Simulation summary

| compound | symmetry | theory | volume magnetization μ_0M [T] | spin polarization at the Fermi level [%] |
|---|---|---|---|---|
| Zr2Ge | Pnma | r2SCAN meta-GGA | 0.13 | -15 |